{"compound": "In8Ag4K", "space_group": "I4/mmm, No. 139", "method": "r²SCAN", "phonon-limited resistivity at 300 K along the most conductive direction (r2SCAN, with any spin-orbit correction) [μΩ cm]": 22.44}
{"compound": "YPb2SbO6", "space_group": "C2/c, No. 15", "system": "(112) surface", "method": "r²SCAN", "γ_surf [J m-2]": 1.02}